Q: What does DFT-r2SCAN give for cleavage along the (001) plane of PtSi (platinum silicide) (space group #62) (MnP-type (b shortest, c longest axis), cut through a 0.98 Å interlayer gap, Si-terminated faces, reconstructed 5.61 Å by 7.22 Å cell) (remark: not checked against measurements; in r2SCAN the structure is unstable, or nearly so, even before it's strained)?
A: The Griffith work of fracture after relaxation (both fracture surfaces together, lowest-energy structure identified by r2SCAN) is 2.78 J/m2.

Task: estimate the DD-PBE0 on HSE06 geometries result for the point defect Au_{Si} in 4H-silicon carbide (4H polytype, charge -2, spin 1/2, on the hexagonal site of Si, about Cs symmetry, nucleus: Si with 4 C at 1.82 to 1.90 Å, 3.1 Å from the atom with the most spin, mean of 4 alike) (remark: the isotropic part lacks core polarization).
Answer: Si-29 contact hyperfine constant 10.8 MHz and anisotropic ²⁹Si hyperfine constant b (A∥ = a + 2b) -0.27 MHz

Q: What does PBEsol ΔSCF on r²SCAN+rVV10 geometries give for a surface F atom (bonded to Mo of the adsorbate; 2.6 Å above the adsorbate-free surface's top heavy atom) beside reacted MoO2Cl2 (turned into Cl2FMoO2 (with F from the slab, on F and Ga)) on GaN(10-10), with one F on each top Ga and one H on each top N (at a coverage of 1.01/nm²) (remark: its lab check passed, but had no case like this; other products may be lower)?
A: The EB(F 1s) (adsorbate-free surface E_vac = 0, calibrated to one experimental line) is 690.34 eV.

Q: What does r²SCAN+rVV10 give for a surface W atom (bonded to 10 W, and to C of the adsorbate; 0.1 Å above the adsorbate-free surface's top heavy atom; one of 2 alike) beside intact adsorbed CoCp(CO)2 on pristine W(110) (at a coverage of 0.88/nm²) (remark: at best metastable, as a reacted form is lower)?
A: The minimum W–W bond length is 2.72 Å, the maximum W–W bond length is 3.23 Å and the surface–adsorbate W–C bond length is 2.25 Å.